Calculated properties

Crystal	Symmetry	System	Theory	Remark	γ_surf [J/m2]
(010) InGa2Al2As5 surface	Imm2	4.0 Å thick	PET-OMAD-S (machine-learned potential)	-	0.57
(10-10) Cu2GaAlO4 surface	P-3m1	10.1 Å thick	MACE-MPA-0 (machine-learned potential)	-	0.75
(11-20) Pb5S3SeTe surface	R3m	8.6 Å thick	PET-OMat-S (machine-learned potential)	-	0.21
(11-20) Li4Ag2PbBi surface	R3m	9.4 Å thick	DFT (PBEsol)	-	0.61
(010) monoclinic CaC2-II surface	-	4.1 Å thick	DFT (PBEsol)	-	0.84
(11-20) CoCu surface	P-6m2	8.6 Å thick	RPBE	doubtful: it includes the strain energy of another functional's geometry	1.66
(100) PdPtSn8 surface	C222	12.9 Å thick	PET-OMat-S (machine-learned potential)	-	0.63
(110) NaAgO surface	F-43m	6.0 Å thick	RPBE	doubtful: it includes the strain energy of another functional's geometry	0.32
trigonal Te	P3221	(0001) surface, 15.9 Å film	DFT (PBEsol)	-	0.48
ZrSiC2	P3m1	(11-20) surface, 8.3 Å film	DFT (LDA)	doubtful: it includes the strain energy of another functional's geometry	1.53
LiNbO3-type ZnGeO3	R3c	(11-20) surface, 7.5 Å film	PBEsol+D3	doubtful: it includes the strain energy of another functional's geometry	1.71
(100) KLaHf2O6 surface	I-42m	8.5 Å thick	SevenNet-0 (machine-learned potential)	-	1.04
(11-20) AlB2P2Sb surface	P3m1	5.4 Å thick	SevenNet-0 (machine-learned potential)	-	0.50
(11-20) ordered SnSe0.5Te0.5 surface	R-3m	10.8 Å thick	DFT (r2SCAN)	doubtful: it includes the strain energy of another functional's geometry	0.36
(001) Mn2Co surface	Fmmm	6.0 Å thick	MACE-MPA-0 (machine-learned potential)	-	2.88
(101) HfO2 surface	P4_2/nmc	11.9 Å thick	DFT (PBEsol)	doubtful: it includes the strain energy of another functional's geometry	1.40
(10-10) wurtzite ZnO surface	-	5.6 Å thick	DFT (PBEsol)	-	0.93
ZrTiO4	C2/m	(100) surface, 12.1 Å film	rigid-ion Morse (force field)	-	1.27
(11-20) PtCu2 surface	P-3m1	5.4 Å thick	MACE-MPA-0 (machine-learned potential)	-	1.69
(010) Ti2VCN2 surface	Immm	4.2 Å thick	DFT (LDA)	doubtful: it includes the strain energy of another functional's geometry	1.97
cuprostibite (Cu2Sb)	-	(100) face, 6.1 Å thick	DFT (PBE)	-	0.82
(11-20) Zn4SSeTe2 surface	P3m1	6.1 Å thick	DFT (PBEsol)	-	0.30
TiVO4	I-4m2	(100) surface, 5.7 Å film	PET-OMat-S (machine-learned potential)	-	0.62
(11-20) GaAlO3 surface	R3c	7.3 Å thick	DFT (PBE)	doubtful: it includes the strain energy of another functional's geometry	1.55